Simulation summary

[r²SCAN+rVV10] H₂S on the rutile GeO₂ (110) surface, bare, coverage 0.93 per nm², reacted: split into SH (on Ge) and H (on O), 1 S-H bond opened: nonlocal dispersion term of the adsorption energy = -0.23 eV
[rev-vdW-DF2] transfer of an hfac ligand from adsorbed Zn(C₂H₅)(hfac) to the Ru(0001) surface to leave adsorbed Zn(C₂H₅), hfac: hexafluoroacetylacetonate (remark: this method missed its lab check; the saddle has no imaginary mode on a rigid slab): activation barrier from the adsorbed reactant = 0.10 eV, energy of the transition state relative to the gas-phase reactant = -2.85 eV
[r²SCAN on r²SCAN+rVV10 geometries] bare MgO(100), C atom (bonded to 3 H and Al; one of 2 alike) of intact adsorbed AlMe3, coverage 0.71 per nm²: Bader charge of C (ground state) = -0.74 e, Bader charge of C (with the core hole, counting its charge) = -1.35 e, adsorbate's gain of Bader electrons with the core hole (which overstates the charge transfer) = 0.10
[PBE0-D3(BJ)] the gas-phase reaction TeH(vinyl) → TeH + vinyl (remark: not checked against measurements; spin-orbit coupling is treated only roughly): bond dissociation enthalpy at 298 K = 253.3 kJ/mol, reaction entropy at 298 K and 1 bar = 140 J/(mol K)
[HSE] CaZnSn [P63/mmc], r2SCAN structure (remark: its Fermi surface is small, so slight doping could change this greatly): product ρλ of resistivity and mean free path (constant mean free path, along a) = 128 ×10⁻¹⁶ Ω m², product ρλ of resistivity and mean free path (constant mean free path, along c) = 498 ×10⁻¹⁶ Ω m², product ρλ of resistivity and mean free path (constant mean free path, from the conductivity's mean over directions) = 170 ×10⁻¹⁶ Ω m²
[rev-vdW-DF2 with HSE06 band edges] rhombohedral indium monoselenide, Ruᵢ center, with the pure elements as reservoirs (remark: a lower state may be missing; not checked against measurements): formation energy with Fermi level in mid gap = 1.99 eV, most stable charge with Fermi level in mid gap = 0.00 e
[ωB97M-V without VV10//ωB97X-D3(BJ)] gaseous Zr(NH2)4, name: tetraamidozirconium (remark: not checked against measurements): mean static electronic polarizability = 12.3 Å³
[r²SCAN] amorphous In-Ga-Zn-O (In:Ga:Zn = 5:1:6), nearest metal to an H on metal at an O vacancy holding one H (charge -1; with two electrons trapped on metals) (remark: such values missed their lab check; a learned potential made the glass; most sites may ionize in a larger cell; some sites aren't minima in HSE06; some sites include a lasting rearrangement of the glass; most sites are probably less stable than at charge +1): size of the quadrupole coupling C_Q of ⁷¹Ga (mean over 4 sites where that is Ga) = 19.2 MHz, size of the quadrupole coupling C_Q of ⁷¹Ga (lowest of 4 sites where that is Ga) = 15.6 MHz, size of the quadrupole coupling C_Q of ⁷¹Ga (highest of 4 sites where that is Ga) = 25.8 MHz, scatter (1σ) of the size of the quadrupole coupling C_Q of ⁷¹Ga (over 4 sites where that is Ga) = 4.5 MHz